clean (110) facet of W, reaction [C4H10O3P]* + MoCl5 → Cl* + [C4H10O3P]MoCl4* at a full inhibitor layer of butylphosphonic acid (bound by BuPO3H2 → PC4H10O3* + ½ H2; 5.4 per nm²), less one molecule per cell,, 1.48 nm² periodic slab, gas held at 10 Pa
functional: transition-state theory on r2SCAN+rVV10
remark: not checked against measurements; from a constrained structure, not a true saddle; the reference layer relaxed to a lower form; the top may be a constrained point on the way into the layer; with estimated vibrations
log10 of the back-reaction rate constant in s⁻¹ at 400 °C: 6.7

clean (0001) facet of Ru, reaction Hf(NMe2)4 → C8H23HfN4* + H* (by C-H scission; Hf(NMe2)4 = tetrakis(dimethylamido)hafnium) at a full inhibitor layer of 1,3-dimethylimidazol-2-ylidene (bound by IMe → C5H7N2* + ½ H2; 3.8 per nm²), 1.57 nm² periodic slab, gas held at 10 Pa
functional: transition-state theory on rev-vdW-DF2//r2SCAN+rVV10
remark: not checked against measurements; a higher saddle may lie on the way; a product has no bond to the surface, and might desorb; with estimated vibrations
log10 of the back-reaction rate constant in s⁻¹ at 250 °C: -3.8

pristine TiN(100), reaction MoCl5 → MoCl4* + Cl* at a full inhibitor layer of aniline (bound by aniline → C6H6N* + ½ H2; 4.5 per nm²), less one molecule per cell,, 1.78 nm² periodic slab, gas held at 10 Pa
functional: transition-state theory on rev-vdW-DF2//r2SCAN+rVV10
remark: not checked against measurements; from a constrained structure, not a true saddle; the top may be a constrained point on the way into the layer; with estimated vibrations
log10 of the back-reaction rate constant in s⁻¹ at 400 °C: -8.8
log10 of the reactive sticking coefficient at 400 °C: -0.2